AuSn2 [Fm-3m], (111) face, 7.7 Å slab | revPBE | mean density of states in a window of roughly ±0.2 eV centred on EF: 0.475 states/eV per atom
Fe2CoNiB2 [Fmm2], (110) face, 3.6 Å slab | DFT-PBE | mean density of states in a window of roughly ±0.2 eV centred on EF: 0.812 states/eV per atom | spin polarisation of the electronic states near the Fermi level: -49.96 % | maximum spin magnetic moment on a single atom: 2.640 μB
PtNiAl3 [P3m1], (11-20) face, 4.1 Å slab | r2SCAN+rVV10 (remark: doubtful) | mean density of states in a window of roughly ±0.2 eV centred on EF: 0.496 states/eV per atom
ZrTiSi4 [F222], (110) surface, 4.3 Å film | DFT-PBE (remark: doubtful) | mean density of states in a window of roughly ±0.2 eV centred on EF: 0.433 states/eV per atom
Mo4STe7 [Pm], sheet, 2 layers | vdW-DF-cx | mean density of states in a window of roughly ±0.2 eV centred on EF: 0.323 states/eV per atom
Nb3WSi8 [Immm], (010) surface, 4.1 Å film | DFT-PBE | mean density of states in a window of roughly ±0.2 eV centred on EF: 0.961 states/eV per atom
1T-CrTe2 [P-3m1] | DFT (LDA) | mean density of states in a window of roughly ±0.2 eV centred on EF: 0.534 states/eV per atom | Fermi velocity averaged over the Fermi surface: 4.881 10⁵ m/s | spin polarisation of the electronic states near the Fermi level: 53.05 % | maximum spin magnetic moment on a single atom: 2.450 μB
Fe2Ni3, (001) film, about 13 Å thick ({110} on the underlying cubic axes), with Pt for the outermost Ni | DFT-PBE | mean density of states in a window of roughly ±0.2 eV centred on EF: 0.939 states/eV per atom | spin polarisation of the electronic states near the Fermi level: -63.95 % | maximum spin magnetic moment on a single atom: 2.844 μB
fcc Co, (111) face, 4.0 Å slab | RPBE (remark: doubtful) | mean density of states in a window of roughly ±0.2 eV centred on EF: 3.002 states/eV per atom
Ni2GeSi [Pmc2_1], (010) face, 5.7 Å slab | DFT-PBE | mean density of states in a window of roughly ±0.2 eV centred on EF: 0.645 states/eV per atom
In2Bi [P6_3/mmc], (11-20) face, 11.0 Å slab | DFT-PBE (remark: doubtful) | mean density of states in a window of roughly ±0.2 eV centred on EF: 0.491 states/eV per atom
InPbTe2, (110) slab, ~13 Å thick ({100} of the parent cubic lattice), outermost Pb replaced by Ge | DFT-PBEsol (remark: doubtful) | mean density of states in a window of roughly ±0.2 eV centred on EF: 0.385 states/eV per atom
Mn2NiZn [P4/mmm], (110) face, 4.1 Å slab | DFT-PBE | mean density of states in a window of roughly ±0.2 eV centred on EF: 0.688 states/eV per atom | spin polarisation of the electronic states near the Fermi level: -30.37 % | maximum spin magnetic moment on a single atom: 3.720 μB
SrPd2Ge2 [I4/mmm], (100) face, 8.7 Å slab | DFT (LDA) | mean density of states in a window of roughly ±0.2 eV centred on EF: 0.571 states/eV per atom
RuCuAl4 [I422], (100) face, 9.0 Å slab | DFT-PBE | mean density of states in a window of roughly ±0.2 eV centred on EF: 0.572 states/eV per atom
Ag, (111) slab, ≈12 Å thick, Ag → Al substitution at the outermost Ag sites | DFT-r2SCAN | mean density of states in a window of roughly ±0.2 eV centred on EF: 0.307 states/eV per atom